First-principles data

When TaNbN [P4/nmm] is calculated with PET-OMat-S (machine-learned potential), the softest optical mode frequency at q = 0 (negative if unstable) is 87.87 cm⁻¹. We ran PBEsol on Ca2HfGeO6 [Fm-3m, #225] and found that its electron effective mass m* is 0.37 m_e. We ran LDA on an atomically thin sheet of NiSe [P4/nmm, #129] (4 layers thick) and found that its N(E) within ~0.2 eV of E_F is 1.149 states/eV per atom. When YAlO3 [R-3c, #167] is calculated with PBEsol, the cell length a is 5.257 Å and the unit cell dimension c is 12.60 Å. We ran HSEsol on ordered Ta0.75Nb0.25P [C2, #5] and found that its calculated energy band gap is 0.00 eV. We ran PBEsol+D3(BJ) on a (0001) slab of LuOF [R-3m, #166] (d_slab = 6.2 Å) and found that its conduction band minimum below the vacuum level is 1.78 eV. We ran PBEsol+D3(BJ) on ordered InSe0.5S0.5 [P3m1, #156] and found that its calculated energy band gap is 0.41 eV. We ran LDA on a (100) slab of NiCuAl [I4mm, #107] (d_slab = 5.8 Å) (remark: doubtful) and found that its N(E) within ~0.2 eV of E_F is 0.486 states/eV per atom. When the (11-20) surface of Zn2SeTe [P3m1] (8.2 Å film) is calculated with LAK, the ionization potential (IP) is 5.68 eV. We ran PBE+D3(BJ) on an atomically thin sheet of VHfS4 [P2/m, #10] (2 layers thick) and found that its ⟨d_NN⟩ is 2.414 Å, its thickness t measured between outermost atomic centres is 8.611 Å and its average interlayer spacing is 5.620 Å. We ran PBE on ordered Mg0.5Zn0.5SiO3 [R3, #146] and found that its compression modulus is 197 GPa. When a (010) slab of ordered GaAs0.25Sb0.75 [Cm, #8] (d_slab = 10.6 Å) is calculated with r2SCAN, the ⟨d_NN⟩ is 2.543 Å, the film thickness t from the outermost nuclear positions is 9.204 Å and the minimum interatomic distance is 2.423 Å.